r2SCAN run on ZnO2 (zinc peroxide) [Pa-3, No. 205], +3% biaxial strain in the (001) plane, other dimensions held finished: frequency of the lowest Γ-point optical mode (negative values denote imaginary frequencies) = 123.3 cm⁻¹
HSE12s run on Nb2Os [P-3m1, No. 164] finished: frequency of the lowest Γ-point optical mode (negative values denote imaginary frequencies) = 151.7 cm⁻¹
SOGGA11 run on NbNi [P4/mmm, No. 123] finished: frequency of the lowest Γ-point optical mode (negative values denote imaginary frequencies) = 161.0 cm⁻¹
r2SCAN+D3(BJ) run on Mg2S3TeZn2 [Amm2, No. 38] finished: frequency of the lowest Γ-point optical mode (negative values denote imaginary frequencies) = 51.78 cm⁻¹, mean high-frequency relative permittivity = 5.064, polarization-averaged long-wavelength refractive index = 2.250
HSE06 run on Ti3Mo2 [R-3m] finished: frequency of the lowest Γ-point optical mode (negative values denote imaginary frequencies) = 146.4 cm⁻¹
HSE06 run on HfPt2Si2 [I4/mmm, No. 139], on the lattice of HfNi2Si2 finished: frequency of the lowest Γ-point optical mode (negative values denote imaginary frequencies) = -84.41 cm⁻¹
SevenNet-l3i5 (machine-learned potential) run on RhAl4 [R-3m] finished: frequency of the lowest Γ-point optical mode (negative values denote imaginary frequencies) = 40.60 cm⁻¹
PBEsol run on TiS (titanium(II) sulfide) [P63/mmc, No. 194], +4.5% shear strain between [11-20] and [1-100] finished: frequency of the lowest Γ-point optical mode (negative values denote imaginary frequencies) = 249.2 cm⁻¹